Calculated properties

With r²SCAN, we obtain for O$_{7}$Sc$_{2}$Sr$_{3}$ (#139) (remark: doubtful: the average over energy may be far from the value at the Fermi level itself, and can even change the other way) a D(E) averaged from about 0.4 eV below to about 0.4 eV above E$_{F}$ of 0.914 states/eV per atom.
Calculations on copper(I) tetracyanoborate (#215) (+1% biaxial strain parallel to (110)) with HSE06 yield a calculated density of 1.829 g/cm³, an average nearest-neighbor distance of 1.278 Å, a shortest C–neighbor distance in the first coordination shell of 1.152 Å, a longest C bond length in the first coordination shell of 1.152 Å and a strain perpendicular to the (110) plane of -1.385 %. Experimentally, unstrained CuBC4N4 (P-43m) has a density of 1.94 g/cm³ (experimental density, not X-ray).